First-principles data

CrNb₂B₂ [No. 127]; r2SCAN meta-GGA; ρλ product along the least favorable axis: 26.9 ×10⁻¹⁶ Ω m²; current spin polarisation P: -5 %
Pd₅RhFe₂ [No. 55]; r2SCAN meta-GGA; ρλ product along the least favorable axis: 12.9 ×10⁻¹⁶ Ω m²; current spin polarisation P: 54 %
Sn₂InSr₂ [No. 128]; r2SCAN meta-GGA; ρλ product along the least favorable axis: 183 ×10⁻¹⁶ Ω m²
Ta2Ru5SiB2 [P4/mbm]; r2SCAN meta-GGA; ρλ product along the least favorable axis: 55.6 ×10⁻¹⁶ Ω m²
Fe12Ge3As2 [R32]; r2SCAN meta-GGA; ρλ product along the least favorable axis: 22.5 ×10⁻¹⁶ Ω m²; current spin polarisation P: 72 %
LaMg4Zn8 [I4/mmm]; r2SCAN meta-GGA; ρλ product along the least favorable axis: 23.5 ×10⁻¹⁶ Ω m²
Nb₂Ta₅ [No. 139]; r2SCAN meta-GGA; ρλ product along the least favorable axis: 6.35 ×10⁻¹⁶ Ω m²
La2Pd8B [Amm2]; r2SCAN meta-GGA; ρλ product along the least favorable axis: 32.8 ×10⁻¹⁶ Ω m²
Al₂ZnMgY₄ [No. 166]; r2SCAN meta-GGA; ρλ product along the least favorable axis: 24.9 ×10⁻¹⁶ Ω m²
SnPdY [No. 189]; r2SCAN meta-GGA; ρλ product along the least favorable axis: 37.2 ×10⁻¹⁶ Ω m²
GaMn₃Ti₄ [No. 47]; r2SCAN meta-GGA; ρλ product along the least favorable axis: 18.1 ×10⁻¹⁶ Ω m²; current spin polarisation P: -1 %
LaPdAl3 [I4mm]; r2SCAN meta-GGA; ρλ product along the least favorable axis: 17.2 ×10⁻¹⁶ Ω m²
Ga₂Cu₄La₃ [No. 12]; r2SCAN meta-GGA; ρλ product along the least favorable axis: 19.9 ×10⁻¹⁶ Ω m²
Zr4Ta2Ge3C3 [C2/c]; r2SCAN meta-GGA; ρλ product along the least favorable axis: 29.1 ×10⁻¹⁶ Ω m²
Li2Mg2RuPdSn2 [P-4m2]; r2SCAN meta-GGA; ρλ product along the least favorable axis: 15.4 ×10⁻¹⁶ Ω m²
Tb4Mg3Co2 [P2/m]; r2SCAN meta-GGA; ρλ product along the least favorable axis: 43.5 ×10⁻¹⁶ Ω m²